First-principles data

Task: estimate the PBE result for NbSe2Br2 [C2/m] (+3.6% biaxial strain in the (001) plane, other dimensions held).
Answer: CBM effective mass 0.61 m_e

Task: estimate the PBEsol result for HfTiO₄ [P2₁, no. 4] (-0.5% [100] uniaxial strain) (remark: doubtful).
Answer: CBM effective mass 2.06 m_e

Q: What does LAK give for Rb2HgF4 [I4/mmm] (at 2 GPa)?
A: The CBM effective mass is 0.57 m_e.

Task: estimate the optB88-vdW result for TiSn₂S₆ [P-3m1, no. 164] (remark: doubtful).
Answer: CBM effective mass 1.02 m_e

Task: estimate the r2SCAN result for In₃AlP₄ [Pm, no. 6] (in the unit cell of In₃AlAs₄).
Answer: CBM effective mass 0.08 m_e

Q: What does PBE give for Al₃As₂Sb [I-4m2, no. 119] (remark: doubtful)?
A: The CBM effective mass is 0.14 m_e.

Q: What does revTPSS give for CaSnPbCl₆ [P312, no. 149] (-2.4% (0001) biaxial strain)?
A: The CBM effective mass is 0.63 m_e.

Task: estimate the PBE result for CdZn₃S₂Se₂ [P3m1, no. 156] (-1.2% (0001) biaxial strain).
Answer: CBM effective mass 0.11 m_e

Q: What does AM05 give for Ti₃N₂O₃ [Cmc2₁, no. 36]?
A: The CBM effective mass is 1.34 m_e.

Task: estimate the PBEsol result for Zn₃InAlO₆ [R3m, no. 160] (-3% (0001) biaxial strain).
Answer: CBM effective mass 0.25 m_e

Q: What does PBEsol give for AlNbO4 [P-4m2] (remark: doubtful)?
A: The CBM effective mass is 0.70 m_e.

Q: What does PBEsol give for InAlSb2 [R3m] (-0.75% biaxial strain in the (0001) plane)?
A: The CBM effective mass is 0.04 m_e.